Simulation summary

W₂ZrHf₂N₅ (Imm2) / r2SCAN+rVV10 / electronic density of states near the Fermi level (within about 0.4 eV) 0.308 states/eV per atom
NbTi₃CN₃ (R3m), substitutional Mn on the Ti site (MnTi) (site 1 of 3), 1 in 12 / r2SCAN / electronic density of states near the Fermi level (within about 0.4 eV) 0.364 states/eV per atom / spin polarisation of the electronic states near the Fermi level -0.63 % / net μ_spin per cell 3.922 μB / maximum local spin moment 3.631 μB